Computed values

formula, symmetry, system, method, result
Nb4Rh4Ga2BiSb, I-4, at the lattice parameters of Nb4Co4Ga2BiSb, PBEsol, lowest zone-center optical phonon frequency (negative if imaginary) 110.9 cm^-1
Sr2AuO2Br, R-3m, on the lattice of Sr2AuO2Cl, r2SCAN, theoretical lowest direct bandgap 2.814 eV
Ca2RuZn3, R-3m, -, PET-MAD-S 1.6 (machine-learned potential), atomic volume 18.4 A^3/atom
zinc hexafluorostannate, R-3, "(0001) biaxial strain, ε = -3%", PBEsol, lowest zone-center optical phonon frequency (negative if imaginary) 120.2 cm^-1; one-third of the trace of the high-frequency dielectric tensor 2.450; directionally averaged long-wavelength refractive index 1.565; Δn (n_e − n_o) 0.022